crystal  space group  method  remark  net magnetic moment μ [Bohr magnetons per atom]
tetragonal Tm2SbTe3  P-4m2  r²SCAN+rVV10  4f moments left out  0.0
ZrVC2  P63/mmc  r²SCAN  -  0.2
orthorhombic InIr3Ca3  Cmcm  r²SCAN  -  0.0
weberite calcium pyroantimonate  -  HSE06  -  0.0